When Ba4Bi3MgO12 (Im-3m) is calculated with r2SCAN meta-GGA, the absorptive part of the interband relative permittivity at 0.5 eV is 0.02, the absorptive part of the interband relative permittivity at 0.75 eV is 0.44, the absorptive part of the interband relative permittivity at 1 eV is 0.35, the absorptive part of the interband relative permittivity at 1.25 eV is 0.11, the absorptive part of the interband relative permittivity at 1.5 eV is 0.05 and the absorptive part of the interband relative permittivity at 2 eV is 0.60.
When LaRhIr₂B₂ (Cmmm) is calculated with r2SCAN meta-GGA, the theoretical Eg (with SOC) is 0.00 eV.
We ran HSE06 hybrid DFT on AgCoS₂ (P6₃/mmc) and found that its theoretical bandgap energy is 1.3 eV.
We ran r2SCAN meta-GGA on Ni₂Cu₂Zn (C2/m) and found that its reflectivity (450 nm) is 56 %, its reflectivity (550 nm) is 58 %, its reflectivity (633 nm) is 62 % and its reflectivity (650 nm) is 62 %.
When CsSbSiS₄ (P2₁/m) is calculated with HSE06 hybrid DFT, the theoretical bandgap energy is 2.5 eV.
When Sc(HPO₄)(H₂PO₄)·H₂O (P2₁/c) is calculated with r²SCAN shifted to the HSE06 gap, the absorption threshold for vertical transitions at α = 1 μm⁻¹ is 7.10 eV, the theoretical absorption onset relative to the band gap is 0.11 eV, the absorption threshold for vertical transitions at α = 10 μm⁻¹ is 7.27 eV, the 589 nm absorption coefficient due to k-conserving transitions is 0.00 per μm and the ideal solar conversion efficiency of a 0.5 micron thick PV cell without phonon-assisted absorption is 0.0 %.
We ran r2SCAN meta-GGA on Y₅Co₂B₆ (R-3m) and found that its formation enthalpy is -0.5 eV atom⁻¹.
We ran r2SCAN meta-GGA on RbH₂I₃O₉ (P1) and found that its E(VB) − E(VB−1) is 0.06 eV.
We ran GW (G0W0@r²SCAN) on AlPS₄ (I222) and found that its theoretical direct band gap is 4.80 eV, its Z factor at the valence band edge is 0.78 and its spectral weight of the quasiparticle peak at the CBM is 0.80.
We ran r²SCAN+U on BaNdFe₂O₅ (Pmma) and found that its elastic constant C44 is 47.9 GPa, its elastic constant C55 is 45.8 GPa and its elastic constant C66 is 106 GPa.
When ordered TiGa₀.₅Al₁.₅ (Cmmm) is calculated with r2SCAN meta-GGA, the absorption cross section per particle volume (C_abs/V) for a small sphere immersed in water, 400 to 700 nm is 15 μm²/μm³ and the absorption cross section per particle volume (C_abs/V) for a small sphere immersed in water, 700 to 1350 nm is 5.5 μm²/μm³.
We ran r2SCAN meta-GGA on TiTa(PO₄)₃ (R3c) and found that its V/N is 14 Å^3/atom.